hafnium titanate (HfTiO4) (P-1, #2) by r2SCANh -> optical dielectric constant 5.02, lowest optical phonon frequency at Γ 110 1/cm, highest Γ-point phonon frequency including LO–TO splitting 848 1/cm
CoTiTa2O8 (C2/m, #12) by HSE06, on the structure from r2SCAN+U -> optical dielectric constant 5.18
LiBTe2 (I-42d, #122) by HSE06 -> optical dielectric constant 6.97, lowest optical phonon frequency at Γ 64 1/cm, highest Γ-point phonon frequency including LO–TO splitting 574 1/cm
bismuth titanate (Bi4Ti3O12) (Aea2, #41) by r2SCANh -> optical dielectric constant 5.84, lowest optical phonon frequency at Γ -47 1/cm, highest Γ-point phonon frequency including LO–TO splitting 866 1/cm
Cu3Ta7O19 (P63/m, #176) by r2SCANh -> optical dielectric constant 5.51, lowest optical phonon frequency at Γ 39 1/cm, highest Γ-point phonon frequency including LO–TO splitting 1016 1/cm
PrHf2F11 (Ibam, #72) by r2SCAN -> optical dielectric constant 2.28, lowest optical phonon frequency 27 1/cm, highest Γ-point phonon frequency including LO–TO splitting 664 1/cm, largest principal refractive index 1.52, maximum principal-axis Born charge Z* for Hf 5.35 e
CaTiO3 (Pbcm) by r2SCANh -> optical dielectric constant 5.01, lowest optical phonon frequency at Γ 54 1/cm, highest Γ-point phonon frequency including LO–TO splitting 845 1/cm [expt.: CaTiO3 (Pnma): electronic permittivity 6 (300 K)]
CuMo2O7 (C2) by HSE06, on the structure from r2SCAN -> optical dielectric constant 4.80
Sr2AlTaN4 (I-4, #82) by HSE06 -> optical dielectric constant 4.92, lowest optical phonon frequency at Γ 101 1/cm, highest Γ-point phonon frequency including LO–TO splitting 891 1/cm
CuNb2O6 (P21/c) by HSE06, on the structure from r2SCAN+U -> optical dielectric constant 5.12
Ba4Mg2B3C9O15N9 (P1, #1) by HSE06 -> optical dielectric constant 3.07, lowest optical phonon frequency at Γ 68 1/cm, highest Γ-point phonon frequency including LO–TO splitting 1629 1/cm
Ca2ZrTiO6 (P21/c) by r2SCAN -> optical dielectric constant 4.85, lowest optical phonon frequency at Γ 111 1/cm, highest Γ-point phonon frequency including LO–TO splitting 789 1/cm, average frequency of the IR-active modes 162 1/cm, smallest principal static dielectric constant 55.9
Zn8Si18O41(BO3)2 (C2, #5) by r2SCAN -> optical dielectric constant 2.40, highest Γ-point phonon frequency including LO–TO splitting 1436 1/cm
iron(III) niobate (FeNbO4) (P21212, #18) by HSE06, on the structure from r2SCAN+U -> optical dielectric constant 5.91
delafossite AgTaN2 (R-3m) by HSE06 -> optical dielectric constant 9.69, lowest optical phonon frequency at Γ 49 1/cm, highest Γ-point phonon frequency including LO–TO splitting 758 1/cm
magnesium molybdate (MgMoO4) (C2/m, #12) by r2SCAN -> optical dielectric constant 2.43, lowest optical phonon frequency at Γ -28 1/cm, highest Γ-point phonon frequency including LO–TO splitting 1018 1/cm
tungsten(VI) oxide (WO3) (P21/c, #14) by r2SCANh -> optical dielectric constant 4.95, lowest optical phonon frequency at Γ 58 1/cm, highest Γ-point phonon frequency including LO–TO splitting 1095 1/cm, static birefringence 3.99, lowest polar phonon frequency 124 1/cm [expt.: WO3 (phase not stated): electronic permittivity 5 (298 K, evaporated film)]
YNb3O6 (P6322, #182) by r2SCAN -> optical dielectric constant 8.11, lowest optical phonon frequency at Γ 71 1/cm, highest Γ-point phonon frequency including LO–TO splitting 719 1/cm
Rb4Hf4Ge3O16 (R3m, #160) by r2SCANh -> optical dielectric constant 2.43, lowest optical phonon frequency at Γ 10 1/cm, highest Γ-point phonon frequency including LO–TO splitting 871 1/cm
Sr4GeSiB4O14 (P1, #1) by r2SCAN -> optical dielectric constant 2.96, lowest optical phonon frequency at Γ 92 1/cm, highest Γ-point phonon frequency including LO–TO splitting 1479 1/cm
LaAl2N3 (Cmc21, #36) by r2SCAN -> optical dielectric constant 5.68, lowest optical phonon frequency at Γ 102 1/cm, highest Γ-point phonon frequency including LO–TO splitting 821 1/cm, average frequency of the IR-active modes 178 1/cm
Ti4Ta2O13 (C2/c, #15) by r2SCANh -> optical dielectric constant 5.70, lowest optical phonon frequency at Γ 52 1/cm, highest Γ-point phonon frequency including LO–TO splitting 987 1/cm
Al7O3(PO4)5 (P1) by r2SCAN -> optical dielectric constant 2.26, lowest optical phonon frequency at Γ 31 1/cm, highest Γ-point phonon frequency including LO–TO splitting 1278 1/cm
Mn2TiO6 (C2/m, #12) by PBEsol+U -> optical dielectric constant 8.38, lowest optical phonon frequency at Γ 108 1/cm, highest Γ-point phonon frequency including LO–TO splitting 783 1/cm, lowest polar phonon frequency 108 1/cm, static birefringence 4.95
Ba2MgF6 (P-3m1, #164) by r2SCAN0 -> optical dielectric constant 2.34, lowest optical phonon frequency at Γ 47 1/cm, highest Γ-point phonon frequency including LO–TO splitting 537 1/cm
Na2Gd3VW4O20 (I-4) by HSE06, on the structure from r2SCAN -> optical dielectric constant 3.81
Tl2InSbSe4 (R-3m, #166) by r2SCAN -> optical dielectric constant 15.00, lowest optical phonon frequency 31 1/cm, highest Γ-point phonon frequency including LO–TO splitting 194 1/cm, largest principal refractive index 4.03, average Born effective charge of In 4.63 e
MgGaSiN3 (Cc) by r2SCAN -> optical dielectric constant 4.47, lowest optical phonon frequency at Γ 184 1/cm, highest Γ-point phonon frequency including LO–TO splitting 1003 1/cm, average frequency of the IR-active modes 493 1/cm
Mg5Mo4Re2O24 (P-1) by r2SCAN -> optical dielectric constant 2.42, lowest optical phonon frequency at Γ 22 1/cm, highest Γ-point phonon frequency including LO–TO splitting 1047 1/cm
Hf(SeO3)2 (P-3) by r2SCAN -> optical dielectric constant 3.58
gadolinium pyrosilicate (Gd2Si2O7) (P21/c, #14) by HSE06, on the structure from r2SCAN -> optical dielectric constant 3.35
GaV3O9 (C2/c, #15) by r2SCAN -> optical dielectric constant 3.82, lowest optical phonon frequency at Γ 39 1/cm, highest Γ-point phonon frequency including LO–TO splitting 1054 1/cm